Computed values

Pm-3m ScAl3(111) on P21 HfZrO4(102) [ferroelectric hafnia (210)]; r2SCAN+rVV10; d_min (film–substrate): 1.88 Å; interface dipole potential: 0.94 eV
BaSi on amorphous HfO2; r2SCAN with HSE06 band edges (remark: a learned potential made the glass; doubtful); φ_Bp: 4.536 eV
SnO(001) on a ZnO(11-20) substrate; r2SCAN+rVV10 with HSE06 band edges; band offset VBM(SnO) − VBM(ZnO): 1.67 eV; band offset CBM(SnO) − CBM(ZnO): -0.61 eV
H as an interstitial at the interface of NiSi(100) on Si(111), 1.3×10¹⁴ per cm²; DFT (r2SCAN) (remark: an idealized interface; this method failed its lab check); electron SBH: 0.28 eV; valence-band Schottky barrier: 0.49 eV